Simulation summary

r2SCAN-D4/SMD//B3LYP-D4 run on Nb–O bond cleavage in NbO(OH)₂-ONbO(OH)₂ (a cluster model of Nb₂O₅) by OH⁻ in aqueous solution, reactants plus 3 explicit H2O, etchant conc. 1 M, hydrolysis route (remark: this method missed its lab check; the change with temperature is unreliable; the metal has fewer neighbors than in many solids, so may react far more easily than its film; the metal may hold too few waters; ωB97M-V's barriers on metals are below measured ones; forms with a further bridge, which can be much lower, were left out) finished: log10 of the Eyring rate per bond in s⁻¹ (80 °C, 1 mol/L of etchant) = 5.1